{"compound": "polar orthorhombic (Pca21) Hf0.5Zr0.5O2 with Al on 6.25% of the cation sites and Cl on 3.12% of the anion sites", "system": "stress-free, one quasi-random Hf15Zr15Al2O62Cl2 cell", "method": "r2SCAN meta-GGA", "remark": "not checked against measurements; uncertain, as one strain is very soft", "bulk modulus (Voigt–Reuss–Hill average) [GPa]": 168, "shear modulus (Voigt–Reuss–Hill average) [GPa]": 91}
{"compound": "zinc-blende InP", "space_group": "F-43m", "system": "As on In's site, charge +1, 1 unpaired electron, no free-carrier scattering, 1e20 defects/cm³", "method": "PBEsol (partly with r2SCAN force constants) + T-matrix and Boltzmann transport", "remark": "the same calculation in r2SCAN missed its lab check on dopants that give free carriers; the defect's scattering is probably a little low; leaves out scattering by the defect's spin or reorientation; from a small supercell, whose images affect the defect strongly", "mode-averaged phonon-defect scattering rate at 0.5 THz with only the interatomic force constants (IFCs) perturbed [ns⁻¹]": 0.16, "mode-averaged phonon-defect scattering rate at 1 THz with only the interatomic force constants (IFCs) perturbed [ns⁻¹]": 4.4, "mode-averaged phonon-defect scattering rate at 1.5 THz with only the interatomic force constants (IFCs) perturbed [ns⁻¹]": 52, "mode-averaged phonon-defect scattering rate at 2 THz with only the interatomic force constants (IFCs) perturbed [ns⁻¹]": 39, "mode-averaged phonon-defect scattering rate at 3 THz with only the interatomic force constants (IFCs) perturbed [ns⁻¹]": 10}
{"compound": "hydroxylated (0001) surface of wurtzite ZnO with 5.6 bridging OH groups per nm²", "system": "surface Zn atom (bonded to 4 O, and to F of the adsorbate; 1.1 Å below the adsorbate-free surface's top heavy atom) beside reacted ClF3 (split into ClF2 (on O and Zn) and F (on Zn)), surface coverage 0.92 nm⁻²", "method": "HSE06 ΔSCF on r2SCAN+rVV10 geometries", "remark": "its lab check passed, but had no case like this; the slab has an unscreened polarization field; the slab's own field lowers the top's lines by roughly 0.2 eV against the substrate's; its calibration, in a metal, may not carry over; other products may be lower", "Zn 2p3/2 BE (vs. E_vac of the adsorbate-free surface, one-point calibration to experiment) [eV]": 1024.33}
{"compound": "amorphous ternary oxide containing indium and gallium in a mole ratio of 1 to 2", "system": "O atom (bonded to 3 Ga; 2.94 Å from the defect) at an O vacancy (charge +2; the missing O was bonded to 3 Ga; nearest metals Ga at 2.2 Å, Ga at 2.6 Å, Ga at 2.6 Å, Ga at 3.1 Å and Ga at 3.2 Å)", "method": "r2SCAN meta-GGA", "remark": "not checked against measurements; a learned potential made the glass; includes a lasting rearrangement of the glass; without the cell's charged background, about 0.2 eV higher per unit of positive charge; with the core hole its sign may differ", "initial-state O 1s core-level shift (CLS) from the mean O binding energy in the defect-free film [eV]": 0.23, "initial-state O 1s core-level shift (CLS) from the same atom's binding energy in the pristine structure [eV]": 0.35}
{"compound": "gas-phase TiH2Br2···AlH3 adduct formed prior to ligand exchange to TiH3Br and AlH2Br", "system": "multiplicity: singlet", "method": "ωB97X-D3(BJ)", "r_Al–Br (bond formed during the reaction) [Å]": 4.26, "aluminum-bromine bond order from Mayer analysis for the bond that the reaction forms": 0.00}
{"compound": "interstitial H near the interface of nitrided SiO2 on Si(110)", "system": "bonded to 2 Si (charge +1) or 1 Si (charge -1), 9.4 Å into Si from interface 1", "method": "HSE06 hybrid DFT", "remark": "one site in one model; its depth differs with its charge; this method missed its lab check; includes rebonding", "ΔQ (+1/-1) [amu^½ Å]": 5.1}
{"compound": "HfNCl(ads) → HfCl(ads) + N(ads) on HfN(100) (Hf/N termination)", "method": "r2SCAN+rVV10//rev-vdW-DF2", "remark": "the same calculation in rev-vdW-DF2 missed its lab check", "activation barrier relative to the adsorbed reactant [eV]": 3.39}
{"compound": "CH3OH* → CH2OH* + H* on the Al-terminated Ni2Al3(10-11) surface", "method": "RPBE//rev-vdW-DF2", "activation barrier relative to the adsorbed reactant [eV]": 1.51, "Ea,app (from the gas-phase reactant) [eV]": 1.05}
{"compound": "F diffusion along the coincidence interface of Rh(111) with bcc Ta(110)", "system": "6:5 lattice match, 19.5° rotation, strains of -0.4% and -2.4% in Ta", "method": "DFT (PBEsol)", "remark": "the same calculation in r2SCAN missed its lab check; an idealized interface; metastable, as the host can rebuild around the defect; may depend on the cell's width; the defect probably lies lower away from the interface", "activation energy difference relative to bulk diffusion, along the easiest direction [eV]": -1.95, "ΔQ + E_seg for the direction of lowest activation energy, with ΔQ = Qgb − Q_bulk [eV]": -3.48}
{"compound": "second intermediate (Int2) in aqueous OH⁻ cleavage of the Si-Si bond in the Si(SiH3)2(OH)-SiH3 silicon cluster model", "system": "no further explicit waters, etchant at 1 mol/L, associative path; at this point: with the bond broken and a new group on the center", "method": "B3LYP-D4/C-PCM", "silicon–silicon separation along the bond to the leaving group [Å]": 4.061}
{"compound": "adsorbed Co(CH2CHCH2)(CO)3 on CoSi(100) (mixed Co/Si termination, Co precoverage 20.5 nm⁻²)", "system": "periodic surface cell of 1.56 square nanometres", "method": "rev-vdW-DF2", "remark": "this method missed its lab check on clean surfaces; an adsorbed state may be short-lived; it may split as it lands", "Ead (negative = bound) [eV]": -4.10}
{"compound": "elementary step IrCl3* → IrCl2* + Cl* on Zn-covered Ir(111) with 15.5 preadsorbed Zn atoms per nm²", "system": "lateral cell area: 1.03 nm²", "method": "harmonic transition-state theory on optB88-vdW//rev-vdW-DF2", "remark": "the same calculation in rev-vdW-DF2 missed its lab check on clean surfaces' barriers; may be too fast, as any rise to the separated fragments isn't counted", "log10 of the probability of reaction per surface impingement from the gas at 300 °C": 0.0}
{"compound": "*Al(C2H5)3Cl + *RuCl(CO)3 → *Al(C2H5)2Cl + *Ru(C2H5)Cl(CO)3 on the mixed Al/Ru-terminated RuAl(110) surface", "method": "harmonic transition-state theory on RPBE//rev-vdW-DF2", "remark": "a bond is so stretched that an adsorbate may be little more than its pieces; a lower path, on which other bonds change too, may exist; the barrier may be far too high, as the path may not begin at the reactant's lowest pose; only an estimate, as no saddle converged", "log10 of the forward rate coefficient in s⁻¹ per surface site at 200 °C, for unit coverages of the reactants": -11.8, "log10 of the forward rate coefficient in s⁻¹ per surface site at 300 °C, for unit coverages of the reactants": -7.6, "log10 of the forward rate coefficient in s⁻¹ per surface site at 400 °C, for unit coverages of the reactants": -4.7}
{"compound": "As-segregated Mo(001)/TiN(001) coincidence interface", "system": "on the most loosely packed Mo site, 0.79 nm²/solute, 8:9 matched surface cells, rotated 45°, TiN strained by -0.7%/-0.7%", "method": "r2SCAN meta-GGA", "remark": "not checked against measurements; an idealized interface, with no sites tried inside the TiN", "ΔE_seg (bulk Mo substitutional reference, negative = exothermic segregation) [eV]": 0.14}
{"compound": "oxidative addition RhCl3(g) + CH3CH2I(g) → Rh(C2H5)Cl3I(g)", "method": "r2SCAN-D4//ωB97X-D3(BJ)", "remark": "the same calculation in ωB97M-V missed its lab check on activation energies; a ground state's spin is unsure; backside and radical paths weren't searched", "singlet TS enthalpy relative to isolated reactants (T = 298 K) [kJ/mol]": -24.4}
{"compound": "the reaction H2* → 2 H* on Si-terminated NiSi2(111) precovered with 13.0 Ni per nm²", "system": "1.15 nm² cell", "method": "r2SCAN+rVV10//rev-vdW-DF2", "remark": "the same calculation in rev-vdW-DF2 missed its lab check on clean surfaces' barriers", "activation barrier relative to the adsorbed reactant [eV]": 0.47, "Ea of the reverse step, with the products adsorbed apart as the reference [eV]": 0.34, "Ea,app (from the gas-phase reactant) [eV]": -0.23}
{"compound": "tetragonal SrTiO3", "space_group": "I4/mcm", "system": "Sc on Ti's site, charge -1, atom: Sr with 12 O at 2.59 to 2.95 Å, 3.4 Å from the defect", "method": "PBEsol ΔSCF on r2SCAN geometries", "remark": "such values missed their lab check, which had only other elements", "ΔEB(Sr 3d) relative to the perfect crystal [eV]": 0.04}
{"compound": "adsorbed platinum cluster of 6 atoms on single-layer MoTe2", "system": "most favorable adsorption geometry found, cluster unreacted with the surface", "method": "r2SCAN+rVV10", "remark": "this method missed its lab check; rests on an intact structure that is metastable against reacting with the surface; the program warned about an electronic state", "Eb = [n E_adatom/slab − E_cluster/slab − (n − 1) E_slab]/n [eV]": 0.60, "energy required to detach a single atom from the cluster onto the bare surface as an isolated adatom [eV]": 0.71, "formation energy per atom with respect to bulk metal [eV]": 1.89, "average binding energy per atom of the supported cluster, free-atom reference (positive = bound) [eV]": 4.22, "energy to split into supported clusters of 4 and 2 atoms [eV]": 1.42, "energy to split into supported clusters of 3 and 3 atoms [eV]": 2.09}
{"compound": "Si2CN4", "space_group": "Aea2", "system": "Pd on Si's site", "method": "r2SCAN meta-GGA", "d_min(Pd–N), q = +1 [Å]": 1.96, "distance of the Pd atom from the lattice site, charge +1 [Å]": 0.37, "d_min(Pd–N), q = 0 [Å]": 2.00, "distance of the Pd atom from the lattice site, charge 0 [Å]": 0.42, "d_min(Pd–N), q = -1 [Å]": 2.01, "distance of the Pd atom from the lattice site, charge -1 [Å]": 0.49}
{"compound": "Ru", "space_group": "Fm-3m", "system": "under a constant hydrostatic tension of 2 GPa, in tension along [100], other stresses relaxed, stress and strain counted from the hydrostatic state", "method": "r2SCAN meta-GGA", "remark": "past the first instability in r2SCAN", "dilatation at 7.5% applied strain in tension [%]": 3.1, "dilatation at 10% applied strain in tension [%]": 4.4, "dilatation at 12.5% applied strain in tension [%]": 5.7, "dilatation at 15% applied strain in tension [%]": 7.1, "dilatation at 17.5% applied strain in tension [%]": 8.4, "dilatation at 20% applied strain in tension [%]": 9.7}
{"compound": "cubic Cu (copper)", "space_group": "#225", "system": "cleavage along a (111) plane doped with Mn at Cu sites, Γ_Mn = 6.03 nm⁻² (1 per 3 primitive 2D cells), cell charge q = 0, cleaved between atomic planes spaced by 2.06 Å", "method": "PBEsol on rescaled r2SCAN geometries", "remark": "not checked against measurements", "change in work of separation per Mn solute atom vs. the undoped crystal, without surface relaxation [eV]": 0.11, "maximum traction under rigid separation (estimated at the r2SCAN peak-traction opening) [GPa]": 24.3, "relative shift of the maximum traction from the pure-crystal value, estimated at the opening of maximum traction in r2SCAN [%]": 2.6}
{"compound": "Si-substituted BP (F-43m, B-site dopant fraction 3.12%, dopant concentration 1.3×10²¹ cm⁻³)", "system": "regularly spaced neutral dopants, constrained to the pristine r2SCAN cell, no SO coupling", "method": "HSE06 on r2SCAN geometries", "remark": "not checked against measurements", "free electrons per dopant": 1, "theoretical undoped band-gap energy Eg0 [eV]": 1.961}
{"compound": "a-InGaZnO4", "system": "reaction Ga-O + NH3 → Ga-NH2 + H-O of one molecule with one Ga-O bond, at a representative 1.84 Å Ga–O bond, with the attacked Ga coordinated by 4 O, and the leaving O by 2 Ga and 1 Zn at 111° and 113° to that bond", "method": "r2SCAN+rVV10", "remark": "this method missed its lab check on reaction energies; a learned potential made the glass; other bonds change too; the search is unsure in glasses with a metal; the attacked bond doesn't fully break", "change in Gibbs free energy on reaction at 1 bar per gaseous species and 25 °C [eV]": 2.39, "change in Gibbs free energy on reaction at 1 bar per gaseous species and 400 °C [eV]": 3.05, "change in Gibbs free energy on reaction at 1 bar per gaseous species and 900 °C [eV]": 3.88}
{"compound": "Sc(acac)3 adsorbed on Al/Sc-terminated Al3Sc(111) precovered with 4.9 CH3 per nm²", "system": "2.03 nm² cell, acac: acetylacetonate", "method": "rev-vdW-DF2", "remark": "this method missed its lab check on clean surfaces", "Ead (negative = bound) [eV]": -1.45}
{"compound": "cubic yttrium oxide", "system": "nitrogen at the oxygen position paired with an interstitial hydrogen atom (N_O–H_i), charge +1, spin 1/2, about C1 symmetry, nucleus: O with 4 Y at 2.30 to 2.34 Å, 2.72 Å from the atom with the most spin", "method": "DD-PBE0 on HSE06 geometries", "remark": "this charge is never the stable one", "¹⁷O Fermi contact term [MHz]": -20.3, "¹⁷O anisotropic hfi parameter (A∥ − a)/2 [MHz]": -18.7, "quadrupolar coupling constant χ of oxygen-17 [MHz]": -1.98, "Voronoi spin population of the atom [electrons]": 0.111}
{"compound": "β-Si3N4(0001) functionalized with NH2 at 6.0/nm² and NH at 6.0/nm²", "system": "band of the rock of CH3 bonded to Si (mixed with the antisymmetric Si-C stretch of CH3 bonded to Si; the 3rd highest in wavenumber of 3 such; one mode per cell) at the reacting site after the step N-H* + SiMe3Cl → N-SiMe2Cl* + CH4, slab model with a cell area of 1.5 nm²", "method": "DFT (PBEsol)", "remark": "not checked against measurements; the product may have lower forms", "integrated IR absorption intensity per cell, polarised along the surface normal [km/mol]": 0.1}
{"compound": "hexagonal Ti3SiC2 (titanium silicon carbide)", "space_group": "#194", "system": "vacancy-mediated indium diffusion, substituting for Si, as a complex with a vacant Si site", "method": "RPBE on r2SCAN geometries", "remark": "not checked against measurements; activation energies built on it missed their lab check", "activation energy for migration within the (001) plane [eV]": 0.88, "energy of the highest solute–vacancy exchange transition state above the lowest-energy solute–vacancy pair [eV]": 0.88}
{"compound": "an extra F atom in amorphous Ru70Ta30", "system": "in one cell, at the most stable site, with nearby atoms Ta 2.16, Ta 2.20, Ta 2.24, Ru 2.29 Å away, without zero-point energy", "method": "r2SCAN meta-GGA", "remark": "not checked against measurements; the glass itself settled at a site, which makes this unsure; a most stable site has a host atom moved to another place, and a lower one may have been missed; a learned potential made the glass", "dissolution energy per atom from gaseous F2 at the most stable site [eV]": -1.64}
{"compound": "baddeleyite-type hafnium oxide", "system": "aluminum at the hafnium position paired with scandium at the hafnium position (Al_Hf–Sc_Hf), charge -1, spin 1/2, about C1 symmetry, nucleus: O with 3 Hf at 2.10 to 2.14 Å and 1 O at 2.16 Å, 2.16 Å from the atom with the most spin", "method": "r2SCAN on HSE06 geometries", "remark": "this charge is never the stable one; in a test radical the isotropic part was over 25% off the all-electron value", "¹⁷O Fermi contact term [MHz]": -86.5, "¹⁷O anisotropic hfi parameter (A∥ − a)/2 [MHz]": -60.3}
{"compound": "β-phase Ga2O3 (C2/m) at a doping level of 3.2×10²¹ cm⁻³ (Se substituting for 5.56% of the O atoms)", "system": "periodic charge-neutral dopants, site bordering 3 Ga (1 fourfold-coordinated), lattice of the undoped crystal from r2SCAN, no spin-orbit coupling", "method": "HSE06 on r2SCAN geometries", "remark": "not checked against measurements", "v_doped/v_undoped (conduction band velocity, supercell folding corrected, at the filling level for one electron per dopant)": 0.99, "Bloch spectral weight of the unfolded CB where EF would lie if each dopant donated one electron [%]": 88, "fraction of conduction-band weight on selenium at the level one electron per dopant would fill to [%]": 3.3, "contribution of the replaced host atom to the conduction band before doping, at the Fermi level for one electron per dopant [%]": 3.2}
{"compound": "amorphous InGaZnO_x (In/Ga/Zn molar ratio 3/1/1)", "system": "O atom (bonded to 1 In and 2 Ga; 3.95 Å from the defect) at an O vacancy with one H 2.2 Å away (charge -1; as H on metal; the missing O was bonded to 4 In; the metals nearest to the vacant site are In at 1.8 Å, In at 2.0 Å, In at 2.4 Å, In at 2.6 Å and In at 3.7 Å)", "method": "r2SCAN meta-GGA", "remark": "such values missed their lab check; a learned potential made the glass; it may ionize in a larger cell; metals trap two of the electrons, and in HSE06 such forms are almost never as stable as charge +1", "¹⁷O quadrupole coupling C_Q (eQV_zz/h) [MHz]": 5.01, "quadrupolar asymmetry parameter ηQ": 0.25}
{"compound": "additional C atom in a-Ta50Si20N30", "system": "in one cell, at the highest saddle of the easiest endless path, with nearby atoms Si 1.91, Ta 2.11, Ta 2.15, Ta 2.33, Ta 2.53 Å away, without zero-point energy", "method": "RPBE on rescaled r2SCAN geometries", "remark": "not checked against measurements; a cell of the glass isn't fully settled; the settled glass's own saddles weren't calculated, which makes the barrier unsure; for H in metallic glasses such barriers are mostly above the measured ones; a learned potential made the glass", "apparent activation energy of permeation per atom, diamond reference [eV]": 2.18}